Calculated properties

compound & space group & case & method & cell volume per atom [Å3/atom] \\
\hline
Mg4SeTe3 & P3m1 & biaxial ε_∥ = -0.75%, (0001) plane & PET-OMat-S (machine-learned potential) & 32.2 \\
VWTaC3 & P3m1 & - & DFT-PBEsol & 10.0 \\